Computed values

Q: What does DFT-PBE give for Mn3SnN (R-3m) (+1% biaxial strain in the (0001) plane)?
A: The volume is 12.8 Å³ per atom.

Q: What does PET-MAD-S 1.6 (machine-learned potential) give for InGa2BN4 (P3m1) (at 12 GPa)?
A: The volume is 10.4 Å³ per atom.